DFT results

compound	space group	case	theory	theoretical band gap [eV]
orthorhombic MoTi2N3	Immm	at 3 gigapascals	LAK	0.0